Computed values

Compound; System; Theory; Remark; Ca solution energy with rock-salt CaO as the Ca source and monoclinic HfO₂ as the sink [eV per Ca]; E_vac offset change vs. undoped film (dopant-side face − far face) [eV]
Pca2_1 HfO₂ (100) slab in vacuum (6 cation layers); polar c direction, nothing adsorbed, each 51 Å² 1×2 cell with 1 O vacancy and 1 Ca in place of Hf, Ca in the top cation plane; r2SCAN on r2SCAN+rVV10 geometries; "not checked against measurements; the doped film is only metastable"; -0.121; -0.90